compound, space group, system, method, remark, result
Mn7F16, R-3, -, r2SCAN+U, -, elongation of the Wulff polyhedron 1.39; flatness of the minimum-surface-energy crystal shape 1; fractional area of the dominant set of symmetry-equivalent faces on the Wulff polyhedron 81 %; mean surface energy of the equilibrium morphology 0.44 J/m²; ΔEf (5 nm particle) -2.812 eV per atom; Wulff shape sphericity Ψ 0.861
Na2CuIn2, R-3m, (11-23)-oriented surface, r2SCAN, perhaps lowered by a distortion, E_surf 0.30 J/m²
CdTiNb2O8, P2, (101) surface, r2SCAN, -, E_surf 1.47 J/m²
Ba2Ti6O13, C2/m, "(100)-oriented surface, slab: large", "learned potential, on a structure that it relaxed and DFT didn't", -, hydrogen adsorption energy predicted by a machine-learning interatomic potential on a structure optimised by the potential rather than by DFT -0.59 eV; sulfur adsorption energy predicted by a machine-learning interatomic potential on a structure optimised by the potential rather than by DFT -2.32 eV; MLIP-predicted adsorption energy difference (H minus S) at the MLIP-optimized geometry without DFT reoptimization 1.73 eV
MnSi31B16P16, C2, -, r2SCAN, -, V/N 15.2 Å3/atom
ZrTi4TaN8, Amm2, neutral vacancy on the N sublattice, r2SCAN, -, total magnetic moment change ΔM upon vacancy formation 0.00 μB
bismuth arsenide, R3m, -, r2SCAN+D4, -, calculated density 8.41 g/cm3; energy relative to competing phases -44 meV/atom; Fermi-level density of states 0.02 per eV per atom
NaCl-type ThGe, -, (100)-oriented surface, PBEsol, -, workfunction 3.96 eV